First-principles data

Compound, Space group, Functional, Result
Rh₂Sn₅, "C2/c, No. 15", DFT (r2SCAN), product of resistivity and electron mean free path along the least favourable axis 25.4 ×10⁻¹⁶ Ω m²
CaAsI, P21/m, r2SCAN+rVV10, shortest As–As distance 2.57 Å; nearest-neighbour Ca–As distance 3.00 Å; nearest-neighbour Ca–I distance 3.20 Å
LaSc₂ZrO, "P4/mmm, No. 123", DFT (r2SCAN), nearest-neighbour Sc–O distance 2.21 Å; nearest-neighbour La–O distance 2.62 Å; nearest-neighbour La–Zr distance 3.13 Å
Ti₂Ni₄GaAl, "P4/mmm, No. 123", DFT (r2SCAN), elastic constant C11 294 GPa; elastic constant C12 96.2 GPa; elastic constant C13 160 GPa; elastic constant C33 228 GPa; elastic constant C44 98.6 GPa; elastic constant C66 34.0 GPa
ZrRh₅As, "P4/mmm, No. 123", DFT (r2SCAN), Zr 4d projected DOS at the Fermi level (states/eV per Zr atom) 0.23; Rh 4d projected DOS at the Fermi level (states/eV per Rh atom) 0.70; As 4s projected DOS at the Fermi level (states/eV per As atom) 0.063; As 4p projected DOS at the Fermi level (states/eV per As atom) 0.14
LiTlZnCl₄, "P2₁/m, No. 11", r2SCAN+rVV10, formation energy relative to the convex hull 34 meV atom⁻¹; E_coh 3.11 eV atom⁻¹; mass per unit volume 4.11 g cm⁻³; formation energy with SOC -1.521 eV atom⁻¹
V₂O₃F, "Amm2, No. 38", r2SCAN+U, atomic volume 10 Å³/atom
KLiMgBr₄, "P2₁/m, No. 11", r2SCAN+rVV10, nearest-neighbour Mg–Br distance 2.48 Å; nearest-neighbour Li–Br distance 2.52 Å; nearest-neighbour K–Br distance 3.26 Å
Sc₁₂Fe₆Zn, "Im3̄, No. 204", r2SCAN with spin–orbit coupling, spin magnetization 0.27 T
CoNi5Pt2, I4/mmm, DFT (r2SCAN), atomic volume 12 Å³/atom
MgPt₅Si, "P4/mmm, No. 123", DFT (r2SCAN), Re(ε) at 633 nm -0.61; absorptive part ε2 of the complex permittivity for 633 nm light 23
NiAm6Si2S14, P3, DFT (r2SCAN), net magnetization 1.5 Bohr magnetons per atom
La4Sn2O, P21/m, DFT (r2SCAN), Sn 5p orbital occupancy per atom 3.0; EF-referenced center of mass of the occupied Sn 5p partial DOS -1.59 eV; O 2p orbital occupancy per atom 4.6; EF-referenced center of mass of the occupied O 2p partial DOS -5.43 eV
KCN, "Cc, No. 9", DFT (r2SCAN), elastic constant C44 15.4 GPa; elastic constant C55 4.9 GPa; elastic constant C66 2.3 GPa; elastic constant C15 -1.1 GPa; elastic constant C25 3.5 GPa; elastic constant C35 2.8 GPa
Sr₂Te₃O₈, "C2/c, No. 15", DFT (r2SCAN), avg. Bader charge (Sr) 1.67 e; avg. Bader charge (Te) 2.31 e; avg. Bader charge (O) -1.29 e
CsCeP₂S₆, "P2₁/c, No. 14", r2SCAN+rVV10, elastic constant C44 19.8 GPa; elastic constant C55 9.5 GPa; elastic constant C66 7.6 GPa; elastic constant C15 0.8 GPa; elastic constant C25 -2.5 GPa; elastic constant C35 -1.6 GPa
Rb₃RhO₃, "Cmcm, No. 63", DFT (r2SCAN), electron mass parallel to the a-axis 1.3 m_0; electron effective mass along the b axis 11 m_0; effective electron mass in the c direction 25 m_0
Sr3MnNb2O9, P-3m1, hybrid DFT (HSE06), calculated min. direct gap 2.51 eV
Sc₂Pt₂Zn₁₅, "R3̄m, No. 166", DFT (r2SCAN), calculated SOC-corrected band gap 0.00 eV
LiTlZn₂O₄, "I4̄2m, No. 121", DFT (r2SCAN), shear elastic modulus 28.5 GPa; tensile modulus 78.1 GPa; Poisson's ratio ν 0.37; mass per unit volume 6.66 g cm⁻³; hydrostatic bulk modulus 101 GPa; universal anisotropy 2.7
EuCu₄P₃, "P4/mmm, No. 123", DFT (r2SCAN), Eu 5d projected DOS at the Fermi level (states/eV per Eu atom) 0.17; Eu 4f projected DOS at the Fermi level (states/eV per Eu atom) 0.58; Cu 3d projected DOS at the Fermi level (states/eV per Cu atom) 0.12; P 3p projected DOS at the Fermi level (states/eV per P atom) 0.31
RbBeF₃, "P2₁2₁2₁, No. 19", hybrid DFT (HSE06), calculated electronic band gap 9.1 eV
CaHfO₃, "I4/mcm, No. 140", DFT (r2SCAN), me* (∥ ab) 1.1 m_0; effective electron mass in the c direction 0.60 m_0
MgAlTiS₄, "Imma, No. 74", DFT (r2SCAN), elastic constant C44 46.3 GPa; elastic constant C55 44.4 GPa; elastic constant C66 5.5 GPa
CaSc₃Pd₈, "R3m, No. 160", DFT (r2SCAN), absorption cross section per unit volume of a small sphere in water from 400 to 700 nm 15 μm²/μm³; absorption cross section per unit volume of a small sphere in water from 700 to 1350 nm 4.9 μm²/μm³
Rb₃TaCl₇, "P4/mbm, No. 127", r2SCAN+rVV10, absolute difference between majority- and minority-spin VBM energies 2.55 eV; energy separation between the spin-up and spin-down conduction band minima 0.40 eV
CaLaY₁₄, "Amm2, No. 38", DFT (r2SCAN), La 5d orbital occupancy per atom 2.7; EF-referenced center of mass of the occupied La 5d partial DOS -1.03 eV; La 4f orbital occupancy per atom 0.1; EF-referenced center of mass of the occupied La 4f partial DOS -0.55 eV; Y 4d orbital occupancy per atom 2.0; EF-referenced center of mass of the occupied Y 4d partial DOS -0.93 eV
Zn₃SeS₂, "Cc, No. 9", DFT (r2SCAN), ∂Eg/∂p 61.6 meV/GPa; calculated dE_g/d ln V -4.54 eV; calculated volume deformation potential of the minimum direct band gap -4.54 eV; hydrostatic bulk modulus 73.7 GPa
ScRu₃Ga₂, "P3̄m1, No. 164", DFT (r2SCAN), atomic volume 14 Å³/atom
SrV₄O₈, "C2/m, No. 12", r2SCAN+U, elastic constant C44 19.1 GPa; elastic constant C55 18.7 GPa; elastic constant C66 80.2 GPa; elastic constant C15 -5.5 GPa; elastic constant C25 9.9 GPa; elastic constant C35 1.6 GPa
Sr₂ScPt₄Si₃, "P4̄m2, No. 115", DFT (r2SCAN), R at λ = 450 nm 41 %; R at λ = 550 nm 43 %; R at λ = 633 nm 45 %; R at λ = 650 nm 46 %
GaAl₃O₆, "P1̄, No. 2", DFT (r2SCAN), compression modulus 199 GPa